{"formula": "surface of H3C–Si–NH–Si–Br dimers at an applied strain of +0.5%", "xc": "VASP (PBE, half hole)", "N 1s shift [eV]": -1.32, "Si 2p shift of the right atom [eV]": 1.03}
{"formula": "GaN: GaN with 1 C and 1 Mg added, and 2 Ga and 1 N removed, in charge state −2, structure 29b63a", "xc": "Our DFT code (PBEsol)", "energy from the start [eV]": -1.13}
{"formula": "Rh/Ir(111)", "xc": "VASP (RPBE)", "lowest exchange energy with the second layer [eV]": -0.02, "height of OH above the scaling line [eV]": -0.07, "overpotential of oxygen reduction [V]": 1.25}
{"formula": "monoclinic Mg3Al2O6", "sg": "C2/m", "xc": "HSE06 hybrid DFT", "calculated least direct gap [eV]": 6.94}